Simulation summary

| formula | space group | theory | magnetization M [Bohr magnetons per atom] |
|---|---|---|---|
| PtYAs | P6₃/mmc | r2SCAN+rVV10 | 0.00 |
| WF₃ | Pnma | r2SCAN+U+rVV10 | 0.00 |
| Al4AsP3 | Pm | HSEsol | 0.00 |
| Na₂B₄O₁₀C₂ | Pm | r²SCAN | 0.00 |
| AuS₂At | C2/m | r2SCAN+D4 | 0.00 |
| NiSiP₂ | P1̄ | GGA-PBE | 0.00 |
| CuBiOSe | P4/nmm | r2SCAN+rVV10 | 0.00 |
| Sc₄B₅C₃ | Pmm2 | GGA-PBE | 0.00 |